DFT results

Within PBEsol's bands and phonons, by Fröhlich's formula, ZrK2S3 in Cmc2_1, no. 36 is found to have a Fröhlich coupling constant α of the more strongly coupled carrier of 3.6.